First-principles data

Within PET-MAD-S 1.6 (machine-learned potential), neutral Rh on the Mo site in MoRh intermetallic (R-3m) (biaxial ε∥ = -1% in (0001) ({111} in cubic indices), 32 atoms/cell, Mo-rich chemical potentials) is found to have a defect formation energy of -0.56 eV.
A neutral vacancy on the Pt sublattice in YPtBi intermetallic (F-43m) (24 atoms per supercell, pure elements as reference) was studied in PET-OMat-S (machine-learned potential), where its defect formation energy equals 1.70 eV.
A neutral vacancy on the O sublattice (site 1 of 3) in GeSi2O6 (C2) (36 atoms per supercell, pure elements as reference) was studied in PBEsol (remark: doubtful), where its defect formation energy equals 4.00 eV.
Neutral He in an interstitial position in Pb4SnSe2Te3 (Cm) (30 atoms per supercell, pure elements as reference) was studied in PBEsol, where its defect formation energy equals 0.80 eV.
Within r2SCAN, neutral Ge on the Si site (site 3 of 4) in ordered Ge0.3Si0.7 (C2) (supercell size: 30 atoms, chemical potential limit: Ge-rich) is found to have a defect formation energy of 0.02 eV.
Within SevenNet-l3i5 (machine-learned potential), a neutral vacancy on the Te sublattice (next to 3 As) in Ge2As2Te5 (P-3m1) (36 atoms per supercell, pure elements as reference) (remark: doubtful: it includes the strain energy of another functional's geometry) is found to have a defect formation energy of 1.07 eV.
A neutral vacancy on the S sublattice (next to 3 Mo) in WMoS2Se2 (P3m1) (24 atoms per supercell, pure elements as reference) was studied in PBE+D3(BJ), where its defect formation energy equals 3.53 eV.
Within PBE, a neutral vacancy on the Al sublattice (14-fold site) in YFe4Al8 intermetallic (I4/mmm) (26 atoms per supercell, pure elements as reference) (remark: doubtful: it includes the strain energy of another functional's geometry) is found to have a defect formation energy of 2.33 eV.
Within r2SCAN, a neutral vacancy on the In sublattice (site 2 of 5) in indium aluminum nitride In5AlN6 (P3m1) (36 atoms per supercell, pure elements as reference) is found to have a defect formation energy of 6.47 eV.
A neutral Mg-on-Be antisite in BeMg2S2Se (P3m1) (24-atom cell, from the pure elements) was studied in MS2 (remark: doubtful: it includes the strain energy of another functional's geometry), where its defect formation energy equals -1.44 eV.
A neutral As interstitial in wurtzite AlAs (P63mc) (36-atom cell, Al-rich) was studied in PBEsol (remark: doubtful: it includes the strain energy of another functional's geometry), where its defect formation energy equals 3.34 eV.
Within SevenNet-l3i5 (machine-learned potential), neutral Mg on the Au site in B2 MgAu (Pm-3m) (supercell size: 32 atoms, chemical potential limit: Mg-rich) is found to have a defect formation energy of -0.34 eV.
Within SevenNet-0 (machine-learned potential), a neutral vacancy on the Sn sublattice in strontium tin oxide SrSnO3 (Imma) (30 atoms per supercell, pure elements as reference) is found to have a defect formation energy of 9.93 eV.
A neutral vacancy on the Sn sublattice in vacancy-ordered double perovskite Cs2SnCl6 (Fm-3m) (36 atoms per supercell, pure elements as reference) was studied in SevenNet-0+D3(BJ) (machine-learned potential), where its defect formation energy equals 6.47 eV.
Within PET-MAD-S 1.6 (machine-learned potential), a neutral vacancy on the C sublattice (next to 1 Si and 3 Ta) in TaSiC2 (P6_3mc) (32 atoms per supercell, pure elements as reference) is found to have a defect formation energy of 1.44 eV.
Within PBEsol, neutral Pt on the Ge site in ordered PtGe0.5Si0.5 (P4mm) (32 atoms per supercell, pure elements as reference) is found to have a defect formation energy of 0.76 eV.
A neutral vacancy on the N sublattice in In2PN (P-4m2) (32 atoms per supercell, pure elements as reference) was studied in PET-OMat-S (machine-learned potential), where its defect formation energy equals 0.53 eV.
Neutral H in an interstitial position in FeSi-type CrSi (supercell size: 32 atoms, chemical potential limit: Cr-rich) was studied in SevenNet-0 (machine-learned potential), where its defect formation energy equals 0.09 eV.
Within PBE, a neutral vacancy on the Sb sublattice in FeSbO4 (F222) (36 atoms per supercell, pure elements as reference) is found to have a defect formation energy of 6.15 eV.
A neutral vacancy on the N sublattice (site 1 of 8) in ordered Si0.5Ge2.5N4 (Pm) (28 atoms per supercell, pure elements as reference) was studied in PBE+D3 (remark: doubtful: it includes the strain energy of another functional's geometry), where its defect formation energy equals 3.34 eV.
A neutral Cu interstitial in wurtzite MgO (P63mc) (36-atom cell, O-rich) was studied in MACE-MPA-0 (machine-learned potential), where its defect formation energy equals 3.84 eV.
Within SevenNet-l3i5 (machine-learned potential), neutral Fe on the Co site in Fe7Co intermetallic (Im-3m) (supercell size: 32 atoms, chemical potential limit: Fe-rich) is found to have a defect formation energy of 0.09 eV.
Within PBEsol, a neutral P-on-N antisite (site 1 of 3) in TaNb3PN3 (Pm) (32-atom cell, from the pure elements) is found to have a defect formation energy of 1.17 eV.
Within AM05, a neutral vacancy on the O sublattice in rutile RuO2 (supercell size: 24 atoms, chemical potential limit: Ru-rich) (remark: doubtful: it includes the strain energy of another functional's geometry) is found to have a defect formation energy of 2.24 eV.